{"compound": "copper arsenide Cu3As", "space_group": "#182", "method": "vdW-DF-C09", "density of states within about 0.2 eV of the Fermi energy [states/eV per atom]": 0.420}
{"compound": "Mg-Y-Zn compound MgY2Zn", "space_group": "#123", "method": "PBEsol+SOC", "density of states within about 0.2 eV of the Fermi energy [states/eV per atom]": 1.073, "mean magnitude of the group velocity on the Fermi surface [10⁵ m/s]": 2.045}
{"compound": "sodium molybdenum bromide Na2MoBr6", "space_group": "#148", "system": "uniaxial [11-20] strain of -4.5%, laterally clamped", "method": "LDA", "density of states within about 0.2 eV of the Fermi energy [states/eV per atom]": 0.591, "spin polarisation in the vicinity of the Fermi level [%]": 100, "maximum spin magnetic moment on a single atom [μ_B]": 1.662}
{"compound": "Pt3Zn", "space_group": "P-6m2", "method": "LDA", "density of states within about 0.2 eV of the Fermi energy [states/eV per atom]": 0.806, "mean magnitude of the group velocity on the Fermi surface [10⁵ m/s]": 4.842}
{"compound": "Au-Cd compound AuCd", "space_group": "#123", "method": "AM05", "density of states within about 0.2 eV of the Fermi energy [states/eV per atom]": 0.247, "mean magnitude of the group velocity on the Fermi surface [10⁵ m/s]": 15.25, "directionally averaged bare plasma frequency [eV]": 9.055, "in-plane Drude plasma frequency [eV]": 9.052, "bare c-axis plasma frequency ω_p,c [eV]": 9.061, "direction-averaged ρλ [10⁻¹⁶ Ω m²]": 9.115}
{"compound": "lead telluride Pb2Te3", "space_group": "#166", "method": "r2SCAN+rVV10", "density of states within about 0.2 eV of the Fermi energy [states/eV per atom]": 0.771}
{"compound": "IrCuAl4", "space_group": "R-3m", "method": "r²SCAN", "density of states within about 0.2 eV of the Fermi energy [states/eV per atom]": 0.321, "directionally averaged bare plasma frequency [eV]": 6.489, "in-plane Drude plasma frequency [eV]": 6.855, "bare c-axis plasma frequency ω_p,c [eV]": 5.685, "direction-averaged ρλ [10⁻¹⁶ Ω m²]": 11.23, "ρ_0λ within the basal plane [10⁻¹⁶ Ω m²]": 10.12}
{"compound": "Ta2Co", "space_group": "I4/mcm", "method": "LDA", "density of states within about 0.2 eV of the Fermi energy [states/eV per atom]": 0.865}